Calculated properties

HCl/IrO₂(110) adsorption system with a bare substrate, coverage 0.83 per nm², reacted: split into Cl (on Ir) and H (on O), 1 Cl-H bond opened by r2SCAN+rVV10 (remark: the thin slab distorts) => shortest interfacial Cl-Ir bond, adsorbate Cl to substrate Ir 2.29 Å, shortest interfacial H-O bond, adsorbate H to substrate O 0.98 Å, shortest O-H···Cl hydrogen bond length, from surface H to acceptor Cl 2.28 Å